DFT (PBEsol) run on CdCuO2 (space group P3m1), Fe substituting for Cu (site 2 of 2), 25% Fe finished: length of lattice vector a = 3.353 Å, unit-cell parameter c = 11.20 Å, doped-site bond distance d_avg, averaged over the 4 nearest neighbours = 1.980 Å, ΔV_atom/V_atom = 1.166 %
DFT (PBEsol) run on LaY2AlO6 (space group Cmc21, #36) finished: ΔE_f = -3.52 eV per atom
DFT (PBE) run on Ni2InSn(110) surface (space group Fm-3m, #225), d_slab = 9.0 Å finished: vacuum work function = 4.41 eV
PET-MAD-S 1.6 (machine-learned potential) run on Mg6SiSnGe(100) surface (space group Imm2, #44), d_slab = 4.6 Å finished: surface energy σ = 0.74 J m-2
DFT-LDA run on In3AlGa2N6 (space group P31m) (remark: doubtful) finished: mean electronic dielectric constant ε_∞ = 7.214, mean long-wavelength refractive index = 2.686
DFT (PBE) run on CuNiSeS (space group P3m1) (remark: doubtful: it includes the strain energy of another functional's geometry) finished: mixing enthalpy with respect to P3m1 CuNiS2 and P3m1 CuNiSe2 = 7.037 meV atom⁻¹
r2SCAN meta-GGA run on ScCu2N2I (space group P-6m2, #187) finished: average DOS within approximately ±0.2 eV of the Fermi level = 0.785 states/eV per atom
DFT (PBEsol) run on Pt3NiSi4 (space group Pm) finished: length of lattice vector a = 5.461 Å, lattice parameter b = 3.527 Å, unit-cell parameter c = 5.877 Å, conventional unit-cell parameter β = 90.23 degrees
SCAN run on SnSb2Te4 (space group R-3m, #166), sheet, thickness of 2 layers finished: E_vac − E_CBM = 4.37 eV
DFT (PBEsol) run on LiH(110) surface (space group Fm-3m, #225), d_slab = 7.0 Å finished: surface energy σ = 0.82 J m-2
r2SCAN+D3(BJ) run on α-SnO (space group P4/nmm, #129) finished: ΔE_f = -1.47 eV per atom; vs experimental value: formation enthalpy = -280.7 kJ/mol (298 K)
DFT (PBE) run on PtNi5(110) surface (space group Pmmm, #47), d_slab = 4.2 Å finished: surface energy σ = 1.76 J m-2
r2SCAN meta-GGA run on Ca2N(11-20) surface (space group R-3m, #166), d_slab = 5.3 Å finished: average DOS within approximately ±0.2 eV of the Fermi level = 0.569 states/eV per atom
r2SCAN meta-GGA run on Zn2GaAl3O8 (space group R-3m, #166) finished: calculated electronic band gap = 4.29 eV
PBE+D3(BJ) run on HfSnS3Se (space group P3m1) finished: length of lattice vector a = 3.663 Å, unit-cell parameter c = 11.71 Å
MACE-MPA-0+D3(BJ) (machine-learned potential) run on In2GaAlO6 (space group P-6m2, #187), neutral oxygen monovacancy (VO) (next to 1 Ga and 3 In), 30-atom cell, chemical potentials of the pure elements finished: E_form = 5.04 eV